BaCo2(AsO4)2 [R-3, #148] by r2SCAN+U => u_rms,∥c(O, 298 K) 0.105 Å, rms displacement of O perpendicular to c at 298 K 0.090 Å
monoclinic Ba2CoSi2O7 by r2SCAN+U => u_rms(Si) along a at 298 K 0.076 Å, r.m.s. amplitude of vibration of silicon parallel to the b axis at 298 K 0.076 Å, u_rms,∥c(Si, 298 K) 0.074 Å, u_rms(O) along a at 298 K 0.102 Å, r.m.s. amplitude of vibration of oxygen parallel to the b axis at 298 K 0.094 Å, u_rms,∥c(O, 298 K) 0.100 Å
MgCo3MnO8 [C2, #5] by r2SCAN+U => u_rms(Mn) along a at 298 K 0.052 Å, r.m.s. amplitude of vibration of manganese parallel to the b axis at 298 K 0.051 Å, u_rms,∥c(Mn, 298 K) 0.066 Å, u_rms(O) along a at 298 K 0.065 Å, r.m.s. amplitude of vibration of oxygen parallel to the b axis at 298 K 0.064 Å, u_rms,∥c(O, 298 K) 0.073 Å
Cu2Al6O5(BO3)4 [Cm] by r2SCAN => u_rms(Cu) along a at 298 K 0.132 Å, r.m.s. amplitude of vibration of copper parallel to the b axis at 298 K 0.072 Å, u_rms,∥c(Cu, 298 K) 0.130 Å, u_rms(Al) along a at 298 K 0.065 Å, r.m.s. amplitude of vibration of aluminum parallel to the b axis at 298 K 0.057 Å, u_rms,∥c(Al, 298 K) 0.065 Å